DFT results

At the rev-vdW-DF2//r2SCAN+rVV10 level, the reaction H2O → OH* + H* (dissociative adsorption) on adsorbate-free Ge(100) reconstructed p(2×2) with buckled dimers (cell cross-section 1.28 nm² parallel to the surface) (remark: r2SCAN+rVV10 missed its lab check on barriers) shows an activation barrier (from the adsorbed state) of 0.75 eV, a transition-state energy (relative to the separated reactants) of 0.27 eV and a reverse barrier of 1.00 eV.